DFT results

## PtF* dissociation to Pt* and F* on the Pt(111) surface
rev-vdW-DF2 results
platinum-fluorine distance in the activated complex (bond being broken): 4.72 Å
abs(ν<sub>imag</sub>) at the TS, rigid slab: 32 cm⁻¹
q<sub>ads</sub>(TS), net Bader charge: -0.59 e
ΔE<sub>ZPE</sub>‡ for the forward reaction: -0.02 eV